Calculated properties

Compound & Space group & Theory & net magnetic moment μ [Bohr magnetons per atom] \\
\hline
intermetallic Fe3Co5 & Pmm2 & r²SCAN & 2.2 \\